{"formula": "Ni8ScLa3", "sg": "#8", "case": "neutral missing La atom (next to 1 La, 12 Ni and 3 Sc), vs. pure elements, 36 atoms/cell", "xc": "DFT (r2SCAN)", "formation energy [eV]": -0.14}
{"formula": "In8P6AsSb", "sg": "#6", "case": "neutral missing P atom (site 2 of 6), vs. pure elements, 32 atoms/cell", "xc": "r2SCAN+D3(BJ)", "formation energy [eV]": 2.30}
{"formula": "Al4Ni4CoTi", "sg": "#1", "case": "neutral missing Ni atom (next to 6 Al and 2 Ti), vs. pure elements, 30 atoms/cell", "xc": "BEEF-vdW", "remark": "doubtful: it includes the strain energy of another functional's geometry", "formation energy [eV]": 1.34}
{"formula": "ZrBaP2", "sg": "#166", "case": "neutral missing Ba atom, vs. pure elements, 28 atoms/cell", "xc": "DFT (LDA)", "remark": "doubtful: it includes the strain energy of another functional's geometry", "formation energy [eV]": 4.28}
{"formula": "Ca4PtBiO", "sg": "I4mm", "case": "neutral O vacancy, 35-atom cell, from the pure elements", "xc": "DFT (r2SCAN)", "formation energy [eV]": 6.31}
{"formula": "PdBa6N", "sg": "#12", "case": "neutral interstitial H atom, vs. pure elements, 32 atoms/cell", "xc": "SG4", "remark": "doubtful: it includes the strain energy of another functional's geometry", "formation energy [eV]": -0.61}
{"formula": "GaHg2CuTe4", "sg": "#82", "case": "neutral missing Te atom, vs. pure elements, 32 atoms/cell", "xc": "hybrid DFT (HSE06)", "remark": "doubtful: it includes the strain energy of another functional's geometry", "formation energy [eV]": 1.99}
{"formula": "NbTa6N7", "sg": "#38", "case": "neutral missing N atom (site 4 of 4), vs. pure elements, 28 atoms/cell", "xc": "hybrid DFT (HSE06)", "remark": "doubtful: it includes the strain energy of another functional's geometry", "formation energy [eV]": 5.14}
{"formula": "CsNa2Bi", "sg": "R-3m", "case": "neutral Bi vacancy, 32-atom cell, from the pure elements", "xc": "DFT-PBEsol", "formation energy [eV]": 2.45}
{"formula": "Sc5AsTe5", "sg": "#12", "case": "neutral missing Sc atom (site 3 of 3), vs. pure elements, 33 atoms/cell", "xc": "SevenNet-l3i5 (machine-learned potential)", "formation energy [eV]": 1.85}
{"formula": "ordered MoS1.5Te0.5", "sg": "#164", "case": "neutral missing Mo atom (next to 6 S), vs. pure elements, 36 atoms/cell", "xc": "rev-vdW-DF2", "formation energy [eV]": 5.94}
{"formula": "ZnAgRbS2", "sg": "#67", "case": "neutral missing Zn atom, vs. pure elements, 40 atoms/cell", "xc": "r2SCAN+D4", "formation energy [eV]": 3.72}
{"formula": "Ti3SiCN", "sg": "#164", "case": "neutral missing N atom, vs. pure elements, 48 atoms/cell", "xc": "DFT-PBEsol", "formation energy [eV]": 3.64}
{"formula": "Pt7ScCa2P3", "sg": "#119", "case": "neutral missing Pt atom (site 2 of 4), vs. pure elements, 26 atoms/cell", "xc": "MACE-MPA-0 (machine-learned potential)", "formation energy [eV]": 1.62}
{"formula": "Au3BaSi", "sg": "#107", "case": "neutral interstitial C atom, vs. pure elements, 25 atoms/cell", "xc": "hybrid DFT (HSE06)", "remark": "doubtful: it includes the strain energy of another functional's geometry", "formation energy [eV]": 4.89}
{"formula": "W3V2Ti2", "sg": "#166", "case": "neutral missing Ti atom, vs. pure elements, 28 atoms/cell", "xc": "hybrid DFT (HSE06)", "remark": "doubtful: it includes the strain energy of another functional's geometry", "formation energy [eV]": 2.99}
{"formula": "Mo2STe3", "sg": "P3m1", "case": "neutral Te vacancy (site 4 of 6), 36-atom cell, from the pure elements", "xc": "rVV10", "formation energy [eV]": 2.21}
{"formula": "Zn6MgSe5Te2", "sg": "#160", "case": "neutral missing Zn atom (site 2 of 6), vs. pure elements, 42 atoms/cell", "xc": "DFT-PBEsol", "formation energy [eV]": 1.58}
{"formula": "AuNiNb6", "sg": "#200", "case": "neutral Ni antisite on the Nb site, vs. pure elements, 32 atoms/cell", "xc": "hybrid DFT (HSE06)", "remark": "doubtful: it includes the strain energy of another functional's geometry", "formation energy [eV]": 0.37}
{"formula": "SnAl2Te", "sg": "#122", "case": "neutral missing Sn atom, vs. pure elements, 32 atoms/cell", "xc": "DFT (r2SCAN)", "formation energy [eV]": 3.01}
{"formula": "Al3In4P7", "sg": "#160", "case": "neutral interstitial O atom, vs. pure elements, 42 atoms/cell", "xc": "DFT-PBEsol", "formation energy [eV]": -2.32}
{"formula": "Mn2Rb3Br7", "sg": "#139", "case": "neutral missing Br atom (site 1 of 3), vs. pure elements, 24 atoms/cell", "xc": "DFT-PBEsol", "remark": "not the ground state", "formation energy [eV]": 2.69}
{"formula": "Cu2Cr3AsS8", "sg": "R-3m", "case": "neutral Cr-on-Cu antisite, 28-atom cell, from the pure elements", "xc": "DFT (r2SCAN)", "formation energy [eV]": -0.85}
{"formula": "Sc4ZrCu", "sg": "P4/mmm", "case": "neutral Sc vacancy (12-fold site), 24-atom cell, from the pure elements", "xc": "r2SCAN+rVV10", "formation energy [eV]": 2.27}
{"formula": "K2PbCr2O8", "sg": "R-3m", "case": "neutral O vacancy (site 2 of 2), 26-atom cell, from the pure elements", "xc": "DFT (LDA)", "remark": "doubtful: it includes the strain energy of another functional's geometry", "formation energy [eV]": 3.31}
{"formula": "Pd9MoMg2", "sg": "#123", "case": "neutral missing Pd atom (site 3 of 4), vs. pure elements, 48 atoms/cell", "xc": "DFT (r2SCAN)", "formation energy [eV]": 1.51}
{"formula": "BiNb3", "sg": "#223", "case": "neutral missing Bi atom, bismuth-rich, 32 atoms/cell", "xc": "DFT (r2SCAN)", "formation energy [eV]": 4.42}
{"formula": "ZnK2O2", "sg": "#72", "case": "neutral interstitial Kr atom, vs. pure elements, 30 atoms/cell", "xc": "PET-OMAD-S (machine-learned potential)", "formation energy [eV]": 2.84}
{"formula": "NiPdHf3Si3", "sg": "#38", "case": "neutral missing Hf atom (next to 6 Hf, 4 Ni and 5 Si), vs. pure elements, 48 atoms/cell", "xc": "hybrid DFT (HSE06)", "remark": "doubtful: it includes the strain energy of another functional's geometry", "formation energy [eV]": 4.02}
{"formula": "Mo3NbAs6", "sg": "#8", "case": "neutral interstitial B atom, vs. pure elements, 30 atoms/cell", "xc": "optB88-vdW", "remark": "doubtful: it includes the strain energy of another functional's geometry", "formation energy [eV]": 0.85}
{"formula": "Co2Fe", "sg": "#123", "case": "neutral missing Fe atom, cobalt-rich, 24 atoms/cell", "xc": "DFT (r2SCAN)", "formation energy [eV]": 1.95}
{"formula": "Sn4AgMg5", "sg": "#123", "case": "neutral interstitial H atom, vs. pure elements, 40 atoms/cell", "xc": "DFT (r2SCAN)", "formation energy [eV]": 0.62}